Formula & Space group & System & Method & Remark & Result \\
\hline
WMo3N4 & P-6m2 & - & GGA-PBE & - & DOS near E$_F$ (about ±0.4 eV) 0.383 states/eV per atom \\
NbW$_3$S$_2$Se$_6$ & Cm & +1.6% biaxial (001) strain at constant perpendicular cell length & PBE+D3(BJ) & doubtful: the average over energy may be far from the value at the Fermi level itself, and can even change the other way & DOS near E$_F$ (about ±0.4 eV) 0.270 states/eV per atom \\
SiSn & P3m1 & - & GGA-PBE & - & DOS near E$_F$ (about ±0.4 eV) 0.162 states/eV per atom \\
Hg2Sb2Te5 & P-3m1 & P-3m1 order with 43% unlike pairs & GGA-PBEsol & - & DOS near E$_F$ (about ±0.4 eV) 0.430 states/eV per atom; energy relative to the P$\bar{3}$m1 ordering with 29% unlike pairs 21.15 meV atom⁻¹ \\
InAg3O2 & Cmce & -1.5% biaxial strain in the (100) plane, other dimensions held & PBE+D3(BJ) & - & DOS near E$_F$ (about ±0.4 eV) 0.133 states/eV per atom \\
LiCuTi$_4$S$_8$ & F$\bar{4}$3m & uniaxially strained by +1% along [111] & GGA-PBEsol & doubtful & DOS near E$_F$ (about ±0.4 eV) 0.490 states/eV per atom \\
Al2Au & I4/mcm & on the lattice of Al2Cu & r2SCAN meta-GGA & - & DOS near E$_F$ (about ±0.4 eV) 0.266 states/eV per atom \\
Ru$_3$O$_4$ & Fd$\bar{3}$m & - & rSCAN & - & DOS near E$_F$ (about ±0.4 eV) 0.710 states/eV per atom; largest local spin magnetic moment μ$_{spin}$ 1.095 μB \\
Ni$_4$GeSi$_3$ & P2$_1$ & (001)-plane biaxial strain: -1.5% & GGA-PBE & - & DOS near E$_F$ (about ±0.4 eV) 0.300 states/eV per atom; elastic strain energy 2.773 meV atom⁻¹; average in-plane stress (tensile positive) -2.263 GPa \\
TaNbW2O8 & Pm & +3% uniaxial strain along [001] & GGA-PBEsol & - & DOS near E$_F$ (about ±0.4 eV) 0.392 states/eV per atom; elastic strain energy 5.641 meV atom⁻¹; uniaxial tensile stress (negative in compression) 5.700 GPa \\
TaNbTiN$_3$ & P$\bar{6}$m2 & - & GGA-PBEsol & - & DOS near E$_F$ (about ±0.4 eV) 0.359 states/eV per atom \\
BaMnSO$_2$ & P4/mmm & - & GGA-PBEsol & doubtful: the average over energy may be far from the value at the Fermi level itself, and can even change the other way & DOS near E$_F$ (about ±0.4 eV) 0.373 states/eV per atom \\
WTaO$_4$ & P$\bar{4}$2$_1$m & - & GGA-PBE & - & DOS near E$_F$ (about ±0.4 eV) 0.383 states/eV per atom \\
PdSe & P4$_2$/m & - & GGA-PBEsol & - & DOS near E$_F$ (about ±0.4 eV) 0.220 states/eV per atom \\
IrNi$_5$Cu$_2$Al$_8$ & Cmmm & uniaxially strained by +2.4% along [100] & rSCAN & - & DOS near E$_F$ (about ±0.4 eV) 0.349 states/eV per atom \\
ZrTi$_3$Se$_8$ & P$\bar{4}$m2 & (100)-plane biaxial strain: -2% & GFN1-xTB (tight binding) & - & DOS near E$_F$ (about ±0.4 eV) 0.978 states/eV per atom; elastic strain energy 6.140 meV atom⁻¹; average in-plane stress (tensile positive) -2.223 GPa \\
aurostibite (AuSb$_2$) & - & - & revTPSS & - & DOS near E$_F$ (about ±0.4 eV) 0.405 states/eV per atom \\
Mg$_3$CdCo$_2$Te$_6$ & Pm & - & GGA-PBE & - & DOS near E$_F$ (about ±0.4 eV) 0.450 states/eV per atom; near-E$_F$ spin polarization -41.07 %; largest local spin magnetic moment μ$_{spin}$ 2.125 μB \\
LiCdC$_{12}$ & P6/mmm & - & GGA-PBE & - & DOS near E$_F$ (about ±0.4 eV) 0.134 states/eV per atom; elastic stiffness c11 576.5 GPa; elastic stiffness c12 93.63 GPa; elastic stiffness c13 -0.17 GPa; elastic stiffness c33 2.09 GPa; elastic stiffness c44 0.08 GPa \\
MnFePtNi$_9$ & P4mm & - & GGA-PBEsol & - & DOS near E$_F$ (about ±0.4 eV) 1.135 states/eV per atom; near-E$_F$ spin polarization -35.10 %; largest local spin magnetic moment μ$_{spin}$ 3.221 μB \\
TiCu3Al8 & C222 & - & DFT-LDA & - & DOS near E$_F$ (about ±0.4 eV) 0.417 states/eV per atom \\
Hf2W2AlC3 & P-3m1 & +3% biaxial strain in the (0001) plane, other dimensions held & GGA-PBE & - & DOS near E$_F$ (about ±0.4 eV) 0.346 states/eV per atom; elastic strain energy 35.49 meV atom⁻¹; average in-plane stress (tensile positive) 13.25 GPa \\
WC$_2$SiO$_8$ & Pm & - & WC & doubtful: a missing or small moment may come from starting with too little spin, or none & DOS near E$_F$ (about ±0.4 eV) 0.180 states/eV per atom \\
WMo2ReS8 & P-6m2, No. 187 & +3% uniaxial strain along [11-20], other dimensions held & PBE+D3(BJ) & - & DOS near E$_F$ (about ±0.4 eV) 0.271 states/eV per atom; elastic strain energy 7.620 meV atom⁻¹; uniaxial tensile stress (negative in compression) 4.594 GPa \\